monoclinic ordered In₀.₅Ga₀.₅AlO₃ [C2/c] by MACE-MPA-0+D3(BJ) (machine-learned potential) (remark: without LO-TO splitting) → highest zone-center phonon frequency 844 cm-1
monoclinic AuSr₂N(010) slab [P2₁/m], 7.8-Å-thick slab by HISS → ionization energy 2.77 eV